First-principles data

r²SCAN run on Hf2V3Ge (P63/mmc, no. 194) finished: average spin moment m_s per V site including the moments it induces = 1.26 Bohr magnetons
r²SCAN run on Sr4PdPt (I41/amd, no. 141) finished: theoretical E_g (with SOC) = 0.00 eV
r2SCAN+rVV10 run on Rb2K5O2I3 (I4/mmm, no. 139) finished: m_e* (∥ ab) = 0.35 m_0, electron effective mass m_e* along the c direction = 0.39 m_0
r2SCAN shifted to the HSE06 gap run on RbCa2ReN4 (Pmn21) finished: RI at 589 nm (along a) = 2.28, index of refraction along b at a wavelength of 589 nm = 2.29, index of refraction for c-polarized light (589 nm) = 2.28
r2SCAN+rVV10 run on TlNpSn2Cl8 (P-1, no. 2) finished: absolute local spin moment on Np including SOC = 3.55 Bohr magnetons, net μ_spin (SOC) = 3.88 μB per formula unit
r²SCAN run on LaRh3Ge2 (Imma) finished: real relative permittivity (n² − k²) at 633 nm = 1.0, ε″(633 nm) = 22
r2SCAN+rVV10 run on La4Sb2PN2 (C2/m, no. 12) finished: main component V_zz of the EFG tensor at N = -1.13 ×10²¹ V/m², nitrogen electric field gradient (EFG) asymmetry parameter = 0.12, magnitude of C_Q(N) = 0.556 MHz, maximum nitrogen nuclear quadrupole resonance (NQR) frequency = 0.434 MHz
r2SCAN+rVV10 run on NiCo3Te8 (R-3m, no. 166) finished: 3d-projected local density of states at the Fermi level per eV per nickel atom = 0.25, 3d-projected local density of states at the Fermi level per eV per cobalt atom = 0.44, 5s-projected local density of states at the Fermi level per eV per tellurium atom = 0.007, 5p-projected local density of states at the Fermi level per eV per tellurium atom = 0.37
r²SCAN run on Zr2Fe3Ru (P63/mmc, no. 194) finished: real relative permittivity (n² − k²) at 633 nm = -0.97, ε″(633 nm) = 31
r²SCAN run on EuAgIn (Imm2, no. 44) finished: average Bader charge of Eu = 1.28 e, average Bader charge of Ag = -0.76 e, average Bader charge of In = -0.52 e
r²SCAN run on TiWMn2 (P4/mmm, no. 123) finished: main component V_zz of the EFG tensor at Mn = 0.73 ×10²¹ V/m², manganese electric field gradient (EFG) asymmetry parameter = 0.87, magnitude of C_Q(Mn) = 5.82 MHz, maximum manganese nuclear quadrupole resonance (NQR) frequency = 1.57 MHz
r²SCAN run on Pd2PtBi (P4/mmm, no. 123) finished: density of states at the Fermi level with spin-orbit coupling = 0.90 per eV per atom